First-principles data

compound; space group; case; method; result
TaV5Rh2 intermetallic; P-4m2; neutral rhodium on the vanadium site (Rh_{V}) (site 1 of 2), 32-atom simulation cell, with respect to the elemental phases; PET-MAD-S 1.6 (machine-learned potential); formation energy -0.43 eV
La4N2O3; C2/m; (010) surface, 7.3 Å film; DFT-LDA; theoretical smallest direct gap 1.518 eV
Pb2CdHgSn4Se8; P2/m; -; PET-OMAD-S (machine-learned potential); "shear modulus (Hill average) 20.29 GPa; Young's modulus (Hill average) 54.08 GPa; highest zone-centre vibration of the computed cell 147.4 cm⁻¹; Poisson's ratio (Hill average) 0.332; longitudinal speed of sound in a polycrystal 3.316 km/s; transverse speed of sound in a polycrystal 1.661 km/s"
SrPO3F; P21/c; S substituting for F, 1 in 4; r2SCAN+D4; substitution energy 5.51 eV